formula; space group; case; functional; remark; result
KW2O5(AsO4); P2_12_12_1; -; r2SCAN; -; "As 4p orbital occupancy per atom 1.1; occupied As 4p band centre relative to the VBM -4.73 eV; O 2p orbital occupancy per atom 4.9; occupied O 2p band centre relative to the VBM -2.38 eV"
Sc6N5; C2/m; -; r2SCAN; -; "R at λ = 450 nm 23 %; R at λ = 550 nm 21 %; R at λ = 633 nm 23 %; R at λ = 650 nm 24 %"
TaCrNi14; P4/mmm; -; r2SCAN; -; cell volume per atom 11.0 Å³ per atom
MgNi3Si2; P6/mmm; -; r2SCAN; -; K 155 GPa
Sc3InP; Pm-3m; -; r2SCAN; metallic, and in good metals electrons carry most of the heat; "K/μ 1.43; speed of sound (longitudinal) 6.06 km/s; vt 3.64 km/s; mean acoustic wave velocity 4.03 km/s; Debye temperature TD 420 K; minimum phonon thermal conductivity 0.91 W/m·K"
C6H7O2P; Pna2_1; -; r2SCAN+rVV10; -; valence-band separation Ev1 − Ev2 0.00 eV
ScHf3; P6_3/mmc; -; r2SCAN; -; "nearest-neighbour Hf–Hf distance 3.13 Å; distance between the nearest scandium and hafnium atoms 3.13 Å"
BaCe2FeS5; I4/mcm; -; r2SCAN; -; density 4.94 g/cm3
Rb2Sb3; Fmmm; 121Sb nuclear gamma resonance (NGR) spectrum; r2SCAN+rVV10; -; mean isomer shift δ with respect to InSb -1.13 mm/s
SAt2O6; C2/c; -; r2SCAN+rVV10; -; "energy above the convex hull 0.0 meV atom⁻¹; density 6.06 g/cm3; ΔEf with SOC -0.851 eV/atom"
CrP5O15; P21/m; -; r2SCAN+U+rVV10; -; "effective hole mass in the layer plane 13 mₑ; m*_DOS,h 12 mₑ; Nv at 300 K 1.1e+21 cm⁻³; separation of the two highest valence bands in the VBM spin channel 0.04 eV; absolute VBM↑–VBM↓ separation 0.00 eV"
CsSO3Cl; P2_1/c; -; r2SCAN; -; "energy above the convex hull 0.0 meV atom⁻¹; E_coh per atom 3.88 eV/atom; density 3.26 g/cm3"
C8H4ClNO2Te; P2_1/c; -; r2SCAN+rVV10; -; "mean Bader basin volume V_Bader of C 10.1 Å³; mean Bader basin volume V_Bader of H 6.1 Å³; mean Bader basin volume V_Bader of O 14.2 Å³; mean Bader basin volume V_Bader of N 13.0 Å³; mean Bader basin volume V_Bader of Te 30.9 Å³; mean Bader basin volume V_Bader of Cl 32.3 Å³"
Cs3Li2PuBr8; P-3m1; -; r2SCAN+U; -; "average partial charge on cesium by Bader partitioning 0.87 e; average partial charge on lithium by Bader partitioning 0.90 e; average partial charge on plutonium by Bader partitioning 1.93 e; average partial charge on bromine by Bader partitioning -0.79 e"
GdYb2VO6; C2/m; -; r2SCAN+U; -; "Yb 4f orbital occupancy per atom 13.5; ytterbium 4f band centre (filled states only, Fermi level at zero) -1.12 eV; V 3d orbital occupancy per atom 2.9; vanadium 3d band centre (filled states only, Fermi level at zero) -4.32 eV; O 2p orbital occupancy per atom 4.9; oxygen 2p band centre (filled states only, Fermi level at zero) -4.41 eV"
CoSc2IO8; Cmmm; -; r2SCAN; -; magnetic moment per atom 0.00 μB/atom
Ba3Pd2In3; Cmcm; -; r2SCAN; -; calculated VBM–CBM gap 0.00 eV
NaMgBeF5; C2/c; -; r2SCAN; -; "absolute value of the nuclear quadrupole coupling constant of magnesium 10.3 MHz; highest NQR transition frequency for Mg 3.08 MHz; main component Vzz of the EFG tensor at Be 0.042 ×10²¹ V/m²; EFG asymmetry (Be) 0.87; absolute value of the nuclear quadrupole coupling constant of beryllium 0.054 MHz; highest NQR transition frequency for Be 0.030 MHz"
MgPu2O8; C2/m; -; r2SCAN; -; cell volume per atom 12.8 Å³ per atom
Mg2FeIr5Si2; P4/mbm; -; r2SCAN; -; cell volume per atom 14.7 Å³ per atom
FrNiP3O9; R32; -; HSE06; -; maximum absolute site-projected moment within Ni spheres 1.76 μB
Nb2Rh9Zn; P4/mmm; -; r2SCAN; -; "Nb 4d orbital occupancy per atom 4.0; niobium 4d band centre (filled states only, Fermi level at zero) -3.20 eV; Rh 4d orbital occupancy per atom 8.2; rhodium 4d band centre (filled states only, Fermi level at zero) -2.84 eV; Zn 3d orbital occupancy per atom 10; zinc 3d band centre (filled states only, Fermi level at zero) -7.01 eV"
Hf4Ni3Rh; Pmm2; -; r2SCAN; -; "unscreened Drude plasma energy 3.51 eV; unscreened plasma energy (minimum over polarisation directions) 3.35 eV; lowest plasmon excitation energy 15.06 eV; LSPR quality factor −ε′/ε″ (λ = 633 nm) 0.12; solar-weighted absorptance of an optically thick sample 41 %; daylight transmission at 10 nm thickness 24 %"
ZrPtAuZn; F-43m; -; r2SCAN; -; "R at λ = 450 nm 35 %; R at λ = 550 nm 46 %; R at λ = 633 nm 43 %; R at λ = 650 nm 48 %"
KLiPuS3; Cmcm; -; r2SCAN; -; occupied S 3p band centre relative to the VBM -1.90 eV
MgMnAu2; P4/mmm; -; r2SCAN; -; magnetic moment per atom 1.10 μB/atom
K3Pu2O7; Cmc21; -; r2SCAN+U; -; magnetic moment per atom 0.08 μB/atom
Mg2Co3CrS8; R-3m; -; r2SCAN; -; "shear modulus of elasticity 42.3 GPa; Young's modulus E 111 GPa; ν 0.31; density 3.69 g/cm3; K 100 GPa; universal elastic anisotropy (AU) 0.71"
Y6CP2Se3; C2/m; -; r2SCAN; -; "perceptual lightness L* 57; a* coordinate in CIELAB color space -5; CIELAB b* (+ yellow, − blue) -5; chroma in the CIE L*a*b* colour space 7"
TaVFe4; F-43m; -; r2SCAN; -; "absorption cross section per unit volume of a small sphere in water from 400 to 700 nm 12 μm²/μm³; absorption cross section per unit volume of a small sphere in water from 700 to 1350 nm 3.4 μm²/μm³"
Ir5CuGa6; P2/m; -; r2SCAN; -; "absorptive part of the interband relative permittivity at 3 eV 13; absorptive part of the interband relative permittivity at 5 eV 7.4"
BaAt2·2H2O; C2/c; -; r2SCAN; -; cell volume per atom 20.0 Å³ per atom